Simulation summary

* Ti-doped Σ19(331)[1-10] symmetric tilt GB of fcc Al, 0.87 nm² per solute atom: PBEsol (remark: the same calculation in r2SCAN missed its lab check; may depend on the cell's size) segregation energy from a substitutional site in bulk Al (negative if bound) (most stable site) -0.05 eV